Computed values

Ba2Y2Bi2S (space group I4/mmm); BEEF-vdW; density of states within about 0.2 eV of the Fermi level: 1.057 states/eV per atom
ZnPt<sub>2</sub>Si<sub>2</sub> (space group C2/m), Ge<sub>Si</sub>, x_Ge = 8.33%; r2SCAN+SOC; density of states within about 0.4 eV of the Fermi level: 0.255 states/eV per atom
AlB<sub>2</sub> (space group P6/mmm), Cr<sub>Al</sub>, x_Cr = 4.17%; HSE06; density of states within about 0.4 eV of the Fermi level: 0.117 states/eV per atom
Cu<sub>2</sub>CoLa<sub>6</sub>Ba<sub>3</sub> (space group P-31m); PBEsol (remark: doubtful: the cell and its end members may not have kept one structure); energy of mixing from BaLa2Co and BaLa2Cu in the P-3m1 structure: -20.15 meV/atom
SrLa7 (space group Immm), (100) surface, 7.4 Å film; r²SCAN; surface energy: 0.74 J/m2
Ca4Sn2N (space group I41/amd), (001) surface, 7.2 Å film; r²SCAN; work function: 3.29 eV
SnAl<sub>2</sub>Ag<sub>9</sub> (space group P4/mmm), neutral V<sub>Ag</sub> (site 1 of 4), 24-atom supercell; PBEsol; density of states within about 0.4 eV of the Fermi level: 0.323 states/eV per atom
Sn<sub>2</sub>Pd<sub>9</sub>V (space group P4/mmm); LDA; density of states within about 0.4 eV of the Fermi level: 0.590 states/eV per atom; spin polarisation near the Fermi level: 43.04 %; largest spin moment on one atom: 1.056 μB
PbSn<sub>3</sub> (space group I-42d); r²SCAN; density of states within about 0.4 eV of the Fermi level: 0.481 states/eV per atom; energy of mixing from Sn and Pb in the I41/amd structure: 5.848 meV/atom
VNb<sub>4</sub>ZrN<sub>6</sub> (space group R3), neutral v<sub>N</sub> (site 1 of 2), 48-atom cell, μ<sub>i</sub> = μ<sub>i</sub>(pure element); HSE06 (remark: doubtful: it includes the strain energy of another functional's geometry); defect formation energy: 2.95 eV
CoBa<sub>2</sub>N<sub>2</sub> (space group I4/mmm); r²SCAN; density of states within about 0.2 eV of the Fermi level: 0.195 states/eV per atom; spin polarisation near the Fermi level: 72.29 %; largest spin moment on one atom: 2.137 μB
TiZrHf<sub>2</sub>N<sub>2</sub> (space group Amm2), (010) surface, 15.0 Å slab; PBEsol; surface energy: 2.48 J/m2
Ge<sub>5</sub>Si<sub>7</sub> (space group Pm); HSE06; computed widest gap near the Fermi level: 0.942 eV; computed gap between filled and empty levels: 0.942 eV
Ni<sub>2</sub>As (space group Fm-3m), Fe<sub>Ni</sub>, 1 in every 16 substituted; r²SCAN; density of states within about 0.4 eV of the Fermi level: 0.713 states/eV per atom; largest spin moment on one atom: 2.356 μB
Ba2CuSi2O7 (space group P-421m), Sb substituting for Si, 1 in 8; r²SCAN; substitution energy: 6.20 eV
WRhNi6 (space group I4/mmm), (100) surface, 7.3 Å film; LDA; density of states within about 0.2 eV of the Fermi level: 1.184 states/eV per atom; spin polarisation near the Fermi level: -1.07 %; largest spin moment on one atom: 0.009 μB